Simulation summary

Q: What does DFT (PBE) give for a two-dimensional (2D) nanosheet of AlGa4In7Se10Te2 (remark: doubtful: it includes the strain energy of another functional's geometry)?
A: The mixing energy relative to isostructural In4Ga2TeSe5 and Al4Ga2TeSe5 sheets is -0.360 meV/atom.